| formula | space group | method | theoretical energy band gap [eV] |
|---|---|---|---|
| AuLiPb2Pt4Sc2Sn3Zr3 | I-4m2 | HSE06 with spin-orbit coupling | 0.82 |
| La9Ni38 | R-3m | r²SCAN | 0.00 |